Calculated properties

HSE06 ΔSCF on r²SCAN geometries run on monoclinic HfO₂ (space group P2₁/c, no. 14), N in an interstitial position next to N in an interstitial position, charge -2, on the O site with 3 Hf at 2.04 to 2.14 Å, atom: N with 1 N at 1.24 Å and 3 Hf at 2.19 to 2.60 Å, part of the defect (remark: such values missed their lab check) finished: N 1s core-level shift with respect to N_O in the -1 charge state = 3.16 eV
r²SCAN ΔSCF on r²SCAN+rVV10 geometries run on β-Si₃N₄(0001) termination carrying 6.0 NH₂ + 6.0 NH per nm², N atom (in C9H24HfN3; bonded to 2 C and Hf; accepting an H bond from N; one of 3 alike) of the adsorbed product of the step N-H* + Hf(NEtMe)4 → N-Hf(NEtMe)3* + HNEtMe, coverage 0.67 per nm² (remark: not checked against measurements; the product may have lower forms) finished: binding-energy offset of the N 1s photoemission line from that of N bonded to one Hf and 2 C in Hf(NMeEt)4 gas = -1.48 eV, initial-state N 1s binding energy shift with respect to N bound to 2 C and Hf in gaseous TEMAH = -0.70 eV, contribution of final-state effects to the N 1s XPS shift relative to nitrogen bonded to 2 C and Hf in gaseous tetrakis(ethylmethylamido)hafnium = -0.78 eV